DFT results

PBEsol+SOC run on Zr₃CrSe₆ [R3̄] finished: net magnetization = 0.39 μ_B/atom
DFT (PBEsol) run on Mn₃Se₄ [Fd3̄m] (remark: not the ground state) finished: net magnetization = 1.29 μ_B/atom
DFT (r2SCAN) run on Mn₇In₂O₆ [C2/m] finished: net magnetization = 2.07 μ_B/atom
DFT (r2SCAN) run on Fe₆In₂SnPb₃ [Imm2], at p = 9 GPa (remark: not the ground state) finished: net magnetization = 1.11 μ_B/atom
DFT-LDA run on Mn₂Au₅ [C2/m], ferromagnetic finished: net magnetization = 1.15 μ_B/atom
WC run on BaCoNi₃O₈ [R3̄m] finished: net magnetization = 0.07 μ_B/atom
optPBE-vdW run on Mn₂Ge [P6₃/mmc], +2.25% (0001) biaxial strain, out-of-plane dimension fixed finished: net magnetization = 1.42 μ_B/atom
r2SCAN-L run on VMo2TaS8 [P3m1] finished: net magnetization = 0.13 μ_B/atom